Simulation summary

Calculations on ordered Mg₀.₂Cd₀.₈O in I4/m ((100) biaxial strain, ε = -2%) with DFT-r2SCAN yield an average in-plane stress (tensile positive) of -4.906 GPa.

With DFT-PBEsol, we obtain for CaBi₂HfO₆ in R3 (-3.6% biaxial (0001) strain at constant perpendicular cell length) an average in-plane stress (tensile positive) of -13.23 GPa.

With MS0, we obtain for InGa3P3As in R3m (-1.5% biaxial strain in the (0001) plane, other dimensions held) an average in-plane stress (tensile positive) of -2.919 GPa.

Calculations on ordered Si₀.₅Ge₀.₁₂₅Sn₀.₃₇₅ in R3m ((0001) biaxial strain, ε = +2%) with DFT-HSE06 yield an average in-plane stress (tensile positive) of 2.607 GPa.

With DFT-HSE06, we obtain for Ba₂Zn₄Bi₃P in C222 (+3% biaxial (001) strain at constant perpendicular cell length) an average in-plane stress (tensile positive) of 2.806 GPa.

Calculations on InGa₅Bi₆ in P3m1 ((0001) biaxial strain, ε = -2%) with DFT-PBEsol yield an average in-plane stress (tensile positive) of -1.652 GPa.

With DFT-HSE06, we obtain for tiemannite (mercuric selenide) ((110) biaxial strain, ε = -1%) an average in-plane stress (tensile positive) of -0.723 GPa.

Calculations on TiSnPtS6 in R3 (+1.2% biaxial strain in the (0001) plane) with rVV10 yield an average in-plane stress (tensile positive) of 1.319 GPa.